Computed values

MACE-MPA-0 (machine-learned potential) predicts that In2Al2SbPAs2 (Pm) has a formation energy from the elements of -0.29 eV atom⁻¹.
PBE predicts that a neutral O interstitial in InGaPSb (P3m1) (36-atom cell, from the pure elements) has a formation enthalpy of -2.37 eV.
PBEsol predicts that the (001) face of bcc indium metal (7.4 Å thick) (remark: doubtful) has a density of states within about 0.2 eV of the Fermi energy of 0.344 states/eV per atom.
PBE+D3 predicts that a Sb-on-S substitution (next to 4 Zn) in HgZn3S2Se2 (Amm2) (dopant: Sb, 12.5%) has a theoretical width of the largest electronic gap close to EF of 0.549 eV.
Experimentally, CdIn2O4 (Fd-3m) has a = 9.167 Å (spinel) and a density of 6.92 g/cm³ (spinel, powder). PBE gives spinel cadmium indium oxide a lattice parameter along the a axis of 9.316 angstrom, a density of 6.671 g/cc, a ⟨dNN⟩ of 2.216 angstrom and an average nearest-neighbor distance around In (CN = 6) of 2.214 angstrom.
r²SCAN predicts that a neutral Mo vacancy defect (12-fold site) in Mo5As4 (I4/m) (27-atom supercell, Mo-rich conditions) has a formation enthalpy of 2.25 eV.
PBE gives a neutral Ir-on-W antisite in WIrO4 (I41md) (24-atom supercell) a density of states within about 0.4 eV of the Fermi energy of 0.407 states/eV per atom.
PBEsol predicts that a neutral Mg vacancy defect (site 2 of 4) in ordered Cd0.2Mg0.8S (Cm) (pure-element reservoirs, 30-atom supercell) has a formation enthalpy of 6.22 eV.
PBEsol gives Mg2CdZnO4 (Pm) (remark: doubtful) an average high-frequency dielectric constant of 4.262 and a long-wavelength index of refraction (isotropic average) of 2.064.
PBE gives the (101) face of ThCr2Si2-type SrCo2P2 (3.5 Å thick) (remark: doubtful) a density of states within about 0.2 eV of the Fermi energy of 0.647 states/eV per atom and a spin polarization around the Fermi energy of -53.49 %.
PBEsol predicts that a film with its surfaces parallel to the (110) planes of zirconium(IV) carbide (ZrC) (t ≈ 8 Å, outermost Zr atoms replaced with Ti) has a density of states within about 0.2 eV of the Fermi energy of 0.581 states/eV per atom.
LDA predicts that a Ti-on-vanadium substitution in K2MnV2O7 (P-421m) (substitution level 1/4) has a total spin moment per cell of 9 μB and a highest spin magnetic moment among all atomic sites of 4.383 μB.
LDA predicts that Sn4Si3GeO16 (Pmm2) (remark: doubtful: it includes the strain energy of another functional's geometry) has a mixing enthalpy with respect to I41md SnGeO4 and I41md SnSiO4 of 4.858 meV atom⁻¹.
r²SCAN predicts that a neutral Pd vacancy (next to 2 Pd, 2 Pt and 6 Si) in PtPd2NiSi4 (Pm) (32-atom cell, from the pure elements) has a formation enthalpy of 2.15 eV.
PBEsol gives a neutral O vacancy defect (next to 2 Ta and 1 V) in TaVO4 (Cmmm) (24-atom supercell) a mean outward relaxation of the nearest neighbours around the defect of -0.068 angstrom and a largest displacement magnitude among host-lattice atoms of 0.106 angstrom.
MACE-MPA-0 (machine-learned potential) predicts that the (110) face of L10 NiFe (8.7 Å thick) has a surface energy σ of 2.58 J/m2.